DFT results

| Formula | Space group | Theory | Bulk modulus [GPa] |
|---|---|---|---|
| Zr12Mn2CuAu | Cmmm | PET-OMat-S (machine-learned potential) | 100 |